With r2SCAN, we obtain for ScKO₂ in R-3m a r2SCAN-BTE phonon thermal conductivity at 300 K, maximised over all directions of 11.31 W/mK.

With r²SCAN+rVV10, we obtain for GaSe in P-6m2 a r2SCAN-BTE phonon thermal conductivity at 300 K, maximised over all directions of 25.96 W/mK.

With r²SCAN+rVV10, we obtain for ZnSiAs2 in P-4m2 a r2SCAN-BTE phonon thermal conductivity at 300 K, maximised over all directions of 32.66 W/mK.

Calculations on Zn₂TeSe in P3m1 with r²SCAN+rVV10 yield a r2SCAN-BTE phonon thermal conductivity at 300 K, maximised over all directions of 11.68 W/mK.

With r²SCAN+rVV10, we obtain for CdMgSe₂ in Pna2₁ (temperature: 300) a r2SCAN-BTE phonon thermal conductivity at 300 K, maximised over all directions of 4.73 W/mK, a Tr(κL)/3 of the isotopically pure material at 300 K (BTE, r2SCAN functional) of 4.34 W/mK, a fractional four-phonon contribution to the inverse lifetime of heat-carrying phonons at 300 K from Boltzmann transport theory at the r2SCAN level of 17.6 %, a mean free path above which phonons carry half of the heat at 300 K (Boltzmann transport, r²SCAN) of 112.9 nm, a κph,a (300 K, r2SCAN BTE) of 3.91 W/mK and a b-axis lattice thermal conductivity at 300 K from the Boltzmann transport equation with r2SCAN of 4.12 W/mK.

Calculations on monoclinic zinc tungsten oxide with r2SCAN yield a r2SCAN-BTE phonon thermal conductivity at 300 K, maximised over all directions of 6.45 W/mK.

Calculations on LS2 in Ccc2 with r2SCAN yield a r2SCAN-BTE phonon thermal conductivity at 300 K, maximised over all directions of 11.13 W/mK.

Calculations on AgBTe₂ in I-42d with r2SCAN yield a r2SCAN-BTE phonon thermal conductivity at 300 K, maximised over all directions of 1.54 W/mK.

With r2SCAN, we obtain for SmCsO₂ in P6₃/mmc a r2SCAN-BTE phonon thermal conductivity at 300 K, maximised over all directions of 7.05 W/mK.

Calculations on Ti₂In₆O₁₃ in R-3 with r2SCAN yield a r2SCAN-BTE phonon thermal conductivity at 300 K, maximised over all directions of 4.74 W/mK.

Calculations on RhLaTeO₆ in P-31c with r2SCAN yield a r2SCAN-BTE phonon thermal conductivity at 300 K, maximised over all directions of 8.87 W/mK.

With r2SCAN, we obtain for V₈O in I4/mmm (temperature: 300) (remark: without scattering by electrons; metallic, and in good metals electrons carry most of the heat; the lattice part leaves out scattering by electrons, so may be too high) a r2SCAN-BTE phonon thermal conductivity at 300 K, maximised over all directions of 43.90 W/mK, a Tr(κL)/3 of the isotopically pure material at 300 K (BTE, r2SCAN functional) of 43.08 W/mK, a κph,a (300 K, r2SCAN BTE) of 43.90 W/mK, a b-axis lattice thermal conductivity at 300 K from the Boltzmann transport equation with r2SCAN of 43.90 W/mK and a c-axis lattice thermal conductivity at 300 K from the Boltzmann transport equation with r2SCAN of 41.35 W/mK.

Calculations on Zn3Al2S6 in R3 (temperature: 300, grain: 1) with r2SCAN yield a r2SCAN-BTE phonon thermal conductivity at 300 K, maximised over all directions of 11.52 W/mK, a Tr(κL)/3 of the isotopically pure material at 300 K (BTE, r2SCAN functional) of 11.47 W/mK, a fractional four-phonon contribution to the inverse lifetime of heat-carrying phonons at 300 K from Boltzmann transport theory at the r2SCAN level of 8.7 %, a mean free path above which phonons carry half of the heat at 300 K (Boltzmann transport, r²SCAN) of 234.4 nm, a κph,a (300 K, r2SCAN BTE) of 11.52 W/mK and a b-axis lattice thermal conductivity at 300 K from the Boltzmann transport equation with r2SCAN of 11.52 W/mK.

Calculations on CsNa2Be6(BO3)5 in C2 with r2SCAN yield a r2SCAN-BTE phonon thermal conductivity at 300 K, maximised over all directions of 1.96 W/mK.

With r2SCAN, we obtain for K2PbIn2O6 in C2/m a r2SCAN-BTE phonon thermal conductivity at 300 K, maximised over all directions of 6.07 W/mK.

Calculations on Al₄Sb₃As in P-43m with r²SCAN+rVV10 yield a r2SCAN-BTE phonon thermal conductivity at 300 K, maximised over all directions of 43.72 W/mK.

With r²SCAN+rVV10, we obtain for Cd₂MgSe₃ in Cmc2₁ (temperature: 300) a r2SCAN-BTE phonon thermal conductivity at 300 K, maximised over all directions of 4.08 W/mK, a Tr(κL)/3 of the isotopically pure material at 300 K (BTE, r2SCAN functional) of 3.79 W/mK, a fractional four-phonon contribution to the inverse lifetime of heat-carrying phonons at 300 K from Boltzmann transport theory at the r2SCAN level of 22.2 %, a mean free path above which phonons carry half of the heat at 300 K (Boltzmann transport, r²SCAN) of 114.2 nm, a κph,a (300 K, r2SCAN BTE) of 3.53 W/mK and a b-axis lattice thermal conductivity at 300 K from the Boltzmann transport equation with r2SCAN of 3.58 W/mK.

With r²SCAN+rVV10, we obtain for cubic cadmium thioindate a r2SCAN-BTE phonon thermal conductivity at 300 K, maximised over all directions of 6.18 W/mK.

With r2SCAN, we obtain for Bi₃Ba₅O in Fmmm (temperature: 300) a r2SCAN-BTE phonon thermal conductivity at 300 K, maximised over all directions of 0.58 W/mK, a Tr(κL)/3 of the isotopically pure material at 300 K (BTE, r2SCAN functional) of 0.52 W/mK, a fractional four-phonon contribution to the inverse lifetime of heat-carrying phonons at 300 K from Boltzmann transport theory at the r2SCAN level of 19.1 %, a mean free path above which phonons carry half of the heat at 300 K (Boltzmann transport, r²SCAN) of 10.7 nm, a κph,a (300 K, r2SCAN BTE) of 0.58 W/mK and a b-axis lattice thermal conductivity at 300 K from the Boltzmann transport equation with r2SCAN of 0.46 W/mK.

With r2SCAN, we obtain for MgCdSi2P4 in I-4 a r2SCAN-BTE phonon thermal conductivity at 300 K, maximised over all directions of 13.95 W/mK.

With r2SCAN, we obtain for BeGeN₂ in Pna2₁ a r2SCAN-BTE phonon thermal conductivity at 300 K, maximised over all directions of 68.83 W/mK.

Calculations on Au₄SiO₄ in P4₂/n with r2SCAN yield a r2SCAN-BTE phonon thermal conductivity at 300 K, maximised over all directions of 3.33 W/mK.

Calculations on AgCdAlTe3 in Cm with r2SCAN yield a r2SCAN-BTE phonon thermal conductivity at 300 K, maximised over all directions of 2.24 W/mK.

With r2SCAN, we obtain for strontium gallogermanate in C2 a r2SCAN-BTE phonon thermal conductivity at 300 K, maximised over all directions of 2.46 W/mK.